Calculations on B2 ScRh (Pm-3m) (r2SCAN structure) with PBEsol + Boltzmann transport with a constant mean free path (remark: the same calculation in r2SCAN missed its lab check) yield a Hall carrier density at 295 K from the absolute value of the average Hall coefficient of 4.91 ×10²² cm⁻³ and a ratio of Hall mobility to mean free path (in nm) at 295 K of 0.777 cm² V⁻¹ s⁻¹.
With r2SCAN + Boltzmann transport with a constant mean free path, we obtain for B19 MoIr (Pmma) (r2SCAN structure, axes b < a < c) (remark: this method missed its lab check) a Hall carrier density at 295 K from the absolute value of the average Hall coefficient of 4.48 ×10²² cm⁻³ and a ratio of Hall mobility to mean free path (in nm) at 295 K of 2.04 cm² V⁻¹ s⁻¹.
Calculations on Hf2PdSb3 (P-4m2) (r2SCAN structure) with PBEsol + Boltzmann transport with a constant mean free path (remark: the same calculation in r2SCAN missed its lab check; so anisotropic that a polycrystal's value can lie far from the mean) yield a Hall carrier density at 295 K from the absolute value of the average Hall coefficient of 1.20 ×10²² cm⁻³ and a ratio of Hall mobility to mean free path (in nm) at 295 K of 2.68 cm² V⁻¹ s⁻¹.
With LAK + Boltzmann transport with a constant mean free path, we obtain for ScAuGe (P6<sub>3</sub>mc, no. 186) (structure optimized with r2SCAN) (remark: the same calculation in r2SCAN missed its lab check) a Hall carrier density at 295 K from the absolute value of the average Hall coefficient of 0.245 ×10²² cm⁻³ and a ratio of Hall mobility to mean free path (in nm) at 295 K of 1.72 cm² V⁻¹ s⁻¹.
Calculations on rutile PtO<sub>2</sub> (structure optimized with r2SCAN) with r2SCAN + Boltzmann transport with a constant mean free path (remark: this method missed its lab check; it has a gap, or nearly one, in some functional, so may be no metal; the lattice has imaginary phonons at 295 K in one or more functionals) yield a Hall carrier density at 295 K from the absolute value of the average Hall coefficient of 0.713 ×10²² cm⁻³ and a ratio of Hall mobility to mean free path (in nm) at 295 K of 2.44 cm² V⁻¹ s⁻¹.
Calculations on Pd5HgSe (P4/mmm) (r2SCAN structure) with LAK + Boltzmann transport with a constant mean free path (remark: the same calculation in r2SCAN missed its lab check) yield a Hall carrier density at 295 K from the absolute value of the average Hall coefficient of 0.908 ×10²² cm⁻³ and a ratio of Hall mobility to mean free path (in nm) at 295 K of 2.73 cm² V⁻¹ s⁻¹.
Calculations on Lu2AlSi2 (Immm) (r2SCAN structure, axes a < b < c) with r2SCAN + SOC + Boltzmann transport with a constant mean free path (remark: the same calculation in r2SCAN missed its lab check; so anisotropic that a polycrystal's value can lie far from the mean) yield a Hall carrier density at 295 K from the absolute value of the average Hall coefficient of 1.49 ×10²² cm⁻³ and a ratio of Hall mobility to mean free path (in nm) at 295 K of 2.80 cm² V⁻¹ s⁻¹.
With HSE06 + Boltzmann transport with a constant mean free path, we obtain for NbReSi (P-62m, no. 189) (structure optimized with r2SCAN) (remark: the same calculation in r2SCAN missed its lab check; so anisotropic that a polycrystal's value can lie far from the mean) a Hall carrier density at 295 K from the absolute value of the average Hall coefficient of 2.53 ×10²² cm⁻³ and a ratio of Hall mobility to mean free path (in nm) at 295 K of 1.27 cm² V⁻¹ s⁻¹.